* Al$_6$C$_3$N$_2$ (space group #166), In atom occupying an Al lattice site (next to 1 N), 4.17% In substitution: DFT-PBEsol theoretical gap between filled and empty levels 0.000 eV
* Y$_5$N (space group #166): DFT-HSE06 theoretical band gap 0.0 eV
* LaRhP (space group #194): r2SCAN-L density of states within about 0.2 eV of the Fermi level 0.875 states/eV per atom
* MnV$_2$Co$_6$Ge$_3$ (space group #71): DFT-PBEsol volume 11 Å³/atom
* (100)-oriented MgHg$_2$Zn$_2$Te$_5$ surface (space group #119), 6.7 Å slab: DFT-HSE06 theoretical band gap 1.7 eV
* IrCu8 (space group I4/mmm), (110) surface, 10.8 Å film: vdW-DF2 work function 4.6 eV
* IrCo$_5$ (space group #189), Zn atom occupying a Co lattice site (next to 9 Co and 3 Ir), substitution level 1/30: DFT-PBEsol density of states within about 0.4 eV of the Fermi level 1.198 states/eV per atom, spin polarisation near the Fermi level -11.55 %, largest spin moment on one atom 1.691 μB
* MgWPt$_2$ (space group #123): DFT-r2SCAN density of states within about 0.4 eV of the Fermi level 0.475 states/eV per atom